Simulation summary

Formula & Symmetry & System & Method & Result \\
\hline
InAlP2 & R3m & at 8 GPa & PBEsol & lattice parameter along the a axis 3.893 Å; c 19.10 Å; D$_{calc}$ 4.048 g cm⁻³; average nearest-neighbor distance ⟨d$_{NN}$⟩ 2.341 Å \\
LiS$_2$O$_2$Cl & Imm2 & - & PBE+D3(BJ) & lattice parameter along the a axis 5.225 Å; b lattice parameter 8.502 Å; c 5.591 Å; D$_{calc}$ 1.852 g cm⁻³; average nearest-neighbor distance ⟨d$_{NN}$⟩ 1.754 Å \\
Fe2PtNi5 & Pmmm & -1.2% biaxial strain in the (100) plane & PBEsol & lattice parameter along the a axis 3.615 Å; b lattice parameter 3.525 Å; c 7.006 Å; D$_{calc}$ 11.16 g cm⁻³; average nearest-neighbor distance ⟨d$_{NN}$⟩ 2.456 Å; shortest Fe–neighbor distance in the first coordination shell 2.424 Å \\
LaScHf$_2$O$_7$ & C2 & - & PBEsol & lattice parameter along the a axis 6.900 Å; b lattice parameter 9.145 Å; c 5.450 Å; D$_{calc}$ 6.359 g cm⁻³; average nearest-neighbor distance ⟨d$_{NN}$⟩ 2.006 Å; β (conventional cell) 97.44 deg \\
In3As2Sb & P3m1 & - & PBEsol & lattice parameter along the a axis 4.396 Å; c 10.78 Å; D$_{calc}$ 5.669 g cm⁻³; average nearest-neighbor distance ⟨d$_{NN}$⟩ 2.658 Å \\
GaSbSeTe2 & Imm2 & +0.5% uniaxial strain along [001] & PBEsol & lattice parameter along the a axis 4.119 Å; b lattice parameter 5.990 Å; c 21.54 Å; D$_{calc}$ 6.571 g cm⁻³; average nearest-neighbor distance ⟨d$_{NN}$⟩ 2.891 Å; shortest Ga–neighbor distance in the first coordination shell 2.804 Å \\
GaAlNAs & Pmm2 & -3% axial strain in the [001] direction & PBEsol & lattice parameter along the a axis 3.553 Å; b lattice parameter 3.651 Å; c 4.898 Å; D$_{calc}$ 4.852 g cm⁻³; average nearest-neighbor distance ⟨d$_{NN}$⟩ 2.090 Å; shortest As–neighbor distance in the first coordination shell 2.352 Å \\
ScPb$_2$TaO$_6$ & Pmm2 & +1% axial strain in the [001] direction & PBE & lattice parameter along the a axis 4.037 Å; b lattice parameter 8.176 Å; c 4.323 Å; D$_{calc}$ 8.570 g cm⁻³; average nearest-neighbor distance ⟨d$_{NN}$⟩ 2.058 Å; shortest Sc–neighbor distance in the first coordination shell 2.006 Å \\